{"compound": "Sn3Se2Te", "space_group": "P-3m1", "system": "at the lattice parameters of Ge3Se2Te", "method": "r²SCAN+rVV10", "bulk modulus B [GPa]": 94}
{"compound": "Sc5NbRu8In2", "space_group": "P2/m", "method": "r2SCAN meta-GGA", "bulk modulus B [GPa]": 171}
{"compound": "Pd2B", "space_group": "P63/mmc", "method": "DFT (PBEsol)", "bulk modulus B [GPa]": 197}
{"compound": "ZrRhGa", "space_group": "Pnma", "method": "r2SCAN meta-GGA", "bulk modulus B [GPa]": 158}
{"compound": "KMgAsO4", "space_group": "I-4", "method": "r2SCAN meta-GGA", "bulk modulus B [GPa]": 44}
{"compound": "Ba3MoN3", "space_group": "Cmcm", "method": "PET-OMat-S (machine-learned potential)", "bulk modulus B [GPa]": 45}
{"compound": "Rh2SiAs", "space_group": "Pmc21", "method": "MACE-MPA-0 (machine-learned potential)", "bulk modulus B [GPa]": 177}
{"compound": "UIrSb", "space_group": "F-43m", "method": "MACE-MPA-0 (machine-learned potential)", "bulk modulus B [GPa]": 142}
{"compound": "Zr5MnRh4", "space_group": "P4/mmm", "method": "DFT (PBEsol)", "bulk modulus B [GPa]": 179}
{"compound": "SrEu4Mg", "space_group": "P4/mmm", "system": "at the lattice parameters of SrCa4Mg", "method": "r2SCAN meta-GGA", "bulk modulus B [GPa]": 16}
{"compound": "RbCaClBr2", "space_group": "Cmcm", "method": "PET-MAD-S 1.6 (machine-learned potential)", "bulk modulus B [GPa]": 21}
{"compound": "BeMg3SeTe3", "space_group": "Amm2", "method": "r2SCAN meta-GGA", "bulk modulus B [GPa]": 45}
{"compound": "VW", "space_group": "Cmmm", "method": "MACE-MPA-0 (machine-learned potential)", "bulk modulus B [GPa]": 283}
{"compound": "Ga5Te6", "space_group": "C2/m", "method": "DFT (PBEsol)", "bulk modulus B [GPa]": 50}
{"compound": "W2CoPt9", "space_group": "P4/mmm", "method": "EAM (force field)", "bulk modulus B [GPa]": 232}
{"compound": "CrRu3Al2", "space_group": "Cmmm", "method": "SevenNet-0 (machine-learned potential)", "bulk modulus B [GPa]": 208}
{"compound": "Sc5PtAg4", "space_group": "P4/mmm", "method": "PET-OMat-S (machine-learned potential)", "bulk modulus B [GPa]": 85}
{"compound": "Mg2Zr2Sc", "space_group": "I4/mmm", "method": "r2SCAN meta-GGA", "bulk modulus B [GPa]": 64}
{"compound": "Ba2Ca2Cu4BiSb3", "space_group": "Cm", "method": "PET-MAD-S 1.6 (machine-learned potential)", "bulk modulus B [GPa]": 49}
{"compound": "Ta3VN5", "space_group": "Cm", "method": "MACE-MPA-0 (machine-learned potential)", "bulk modulus B [GPa]": 230}
{"compound": "MgCd2Te3", "space_group": "Cm", "system": "at the lattice parameters of MgZn2Te3", "method": "r2SCAN meta-GGA", "bulk modulus B [GPa]": 70}
{"compound": "Ti3SiB", "space_group": "Cmcm", "system": "on the lattice of Ti3SiC", "method": "DFT (PBEsol)", "bulk modulus B [GPa]": 187}
{"compound": "Ca2PdH4", "space_group": "I4/mmm", "method": "r2SCAN meta-GGA", "bulk modulus B [GPa]": 50}
{"compound": "LaYSbBi", "space_group": "R3m", "method": "HSE06 hybrid DFT", "bulk modulus B [GPa]": 57}